formula & space group & experimental value & method & result \\
\hline
ScV2Ga4 & I4/mmm & - & r2SCAN & theoretical density 6.45 g cm⁻³; signed distance to the hull of all other phases (positive above) -66 meV atom⁻¹; E$_{coh}$ per atom 4.04 eV per atom; DOS at the Fermi level 0.42 per eV per atom \\
monoclinic As$_4$Li$_7$V & C2/c, no. 15 & - & r2SCAN & theoretical density 3.10 g cm⁻³; signed distance to the hull of all other phases (positive above) -21 meV atom⁻¹; E$_{coh}$ per atom 3.04 eV per atom \\
YP5 & P21/m & - & r2SCAN & theoretical density 3.30 g cm⁻³; E$_{coh}$ per atom 4.17 eV per atom \\
Th2S3 & C2/m & Th2S3 (Pnma): density 7.88 g/cm³ (theoretical density) & r2SCAN+rVV10 & theoretical density 6.87 g cm⁻³; signed distance to the hull of all other phases (positive above) 187 meV atom⁻¹; E$_{coh}$ per atom 6.46 eV per atom; DOS at the Fermi level 0.64 per eV per atom \\
LuPdGa & Pnma & - & r2SCAN & theoretical density 10.44 g cm⁻³; signed distance to the hull of all other phases (positive above) -51 meV atom⁻¹; E$_{coh}$ per atom 4.67 eV per atom; DOS at the Fermi level 0.50 per eV per atom \\
A15 AuTa$_3$ & - & - & r2SCAN+rVV10 & theoretical density 17.54 g cm⁻³; signed distance to the hull of all other phases (positive above) 53 meV atom⁻¹; E$_{coh}$ per atom 7.28 eV per atom; DOS at the Fermi level 1.47 per eV per atom \\
monoclinic CuPb$_{15}$S$_{48}$ & Cm, no. 8 & - & r2SCAN+rVV10 & theoretical density 4.75 g cm⁻³; signed distance to the hull of all other phases (positive above) 91 meV atom⁻¹; E$_{coh}$ per atom 3.33 eV per atom \\
orthorhombic Mn$_2$O$_5$Sr$_2$ & Pbam, no. 55 & - & r2SCAN+U+rVV10 & theoretical density 5.41 g cm⁻³; signed distance to the hull of all other phases (positive above) -19 meV atom⁻¹ \\